LAK on r2SCAN geometries predicts that an O atom (neighbours Zn at 1.85 Å (which has 3 O), In at 2.03 Å (4 O), In at 2.22 Å (6 O); 3.19 Å from the defect) at an O vacancy (charge +2; the missing O was bonded to 2 In and 1 Zn; nearest metals Zn at 2.0 Å, In at 2.0 Å, In at 2.6 Å, Ga at 3.1 Å and Ga at 3.2 Å) in amorphous InGaZnO4 cooled from the melt at 270 K/ps (remark: such values missed their lab check; a learned potential made the glass) has an oxygen-17 quadrupolar coupling C_Q of 5.41 MHz and a η (EFG) of 0.46.